Computed values

- ZnPbSe2 (Cm, monoclinic): HSE06 mean distance from the Pb site to its 4 nearest neighbours 2.985 Å
- CdPb3Se2STe (Cm): r²SCAN mean distance from the Pb site to its 4 nearest neighbours 3.014 Å
- Pb2Cd2AsP2Sb (C2, monoclinic): r²SCAN mean distance from the Pb site to its 4 nearest neighbours 2.730 Å
- PbSr2O4 (P21/m, monoclinic): r²SCAN mean distance from the Pb site to its 4 nearest neighbours 2.072 Å
- Sr2Ca2Pb2P2BiSb (Cm, monoclinic): HSE06 mean distance from the Pb site to its 4 nearest neighbours 3.034 Å
- Zn2Pb2Se3Te (Pm, monoclinic): r²SCAN mean distance from the Pb site to its 4 nearest neighbours 3.040 Å
- InPbAgS3 (Cm, monoclinic): r²SCAN mean distance from the Pb site to its 4 nearest neighbours 2.858 Å
- Hg2Zn3PbS5Se (Cm, monoclinic): HSE06 mean distance from the Pb site to its 4 nearest neighbours 2.819 Å